Computed values

| Formula | Case | Theory | Remark | Nuclear quadrupole coupling constant C_Q of ⁷¹Ga [MHz] |
|---|---|---|---|---|
| amorphous multicomponent oxide with In, Ga and Zn cations in a mole ratio of 1:2:1 | Ga atom (bonded to 4 O; 3.02 Å from the defect) at interstitial H (charge -1; as H on metal; nearest metals Ga at 1.7 Å, Zn at 1.7 Å, Ga at 2.5 Å, Zn at 2.7 Å and Ga at 3.0 Å) | LAK on r²SCAN geometries | such values missed their lab check; a learned potential made the glass; usually not the lowest form at this charge; includes a lasting rearrangement of the glass | -22.5 |